Computed values

trigonal InB₃P₂Sb₂ (P3m1)
functional: WC
remark: doubtful: it includes the strain energy of another functional's geometry
ΔEf: 0.3 eV/atom

rhombohedral AuInTe₂ (R3m)
functional: GGA-PBEsol
computed band gap: 0.0 eV